DFT results

formula  symmetry  case  theory  result
Mg3Sc4Hf  P4/mmm  -  LDA  N(E) within ~0.2 eV of EF 1.239 states/eV per atom
V4SnN2O  P-6m2  on the lattice of Ti4SnN2O  r2SCAN+rVV10  N(E) within ~0.2 eV of EF 0.958 states/eV per atom
ordered Na0.5K0.5F  R-3m  -  r²SCAN  directionally averaged lattice thermal conductivity κL at 300 K 3.555 W/(m·K); lattice thermal conductivity perpendicular to the c axis at 300 K 3.166 W/(m·K); c-axis lattice thermal conductivity at 300 K 4.332 W/(m·K); Tr(κL)/3 at 300 K with zero isotopic mass variance 3.562 W/(m·K)
HfMnCoGe  F-43m  -  HSE06  computed lowest direct bandgap 1.520 eV